Task: estimate the DFT (r2SCAN) result for Mo2Ni3Si [Amm2].
Answer: ΔH_f -0.3 eV atom⁻¹

Task: estimate the DFT (r2SCAN) result for Pd5Pt6Ga [Immm].
Answer: ΔH_f -0.2 eV atom⁻¹

Q: What does r2SCAN+U give for YMnAlO5 [Pbam]?
A: The ΔH_f is -3.1 eV atom⁻¹.

Q: What does DFT (r2SCAN) give for La2Ru2Al [Cmce]?
A: The ΔH_f is -0.4 eV atom⁻¹.